First-principles data

| Formula | Symmetry | Functional | Rigidity modulus [GPa] | Elastic modulus [GPa] |
|---|---|---|---|---|
| FeGe2Mn | P21 | DFT (r2SCAN) | 51 | 131 |
| Be2Pd | P63/mmc | DFT (r2SCAN) | 72 | 189 |
| C7Hf4Sc2 | I4/mmm | DFT (r2SCAN) | 121 | 302 |
| IrO16V7 | Cmmm | r2SCAN+U | 124 | 322 |
| FeCrO3 | R32 | r2SCAN+U | 105 | 272 |
| Cu2O4Sr | Ibam | r2SCAN+U | 31 | 77 |
| LiBa4Ge2ON5 | P-1 | DFT (r2SCAN) | 25 | 67 |
| Ti3Ni20B6 | Fm-3m | DFT (r2SCAN) | 100 | 265 |
| La4O15SrTi4 | P-3c1 | DFT (r2SCAN) | 84 | 216 |
| F9Ge4O3 | R3 | r2SCAN+rVV10 | 38 | 92 |
| Sc3Zn3O | Fd-3m | DFT (r2SCAN) | 83 | 199 |
| Al2CGa | P63/mmc | DFT (r2SCAN) | 57 | 146 |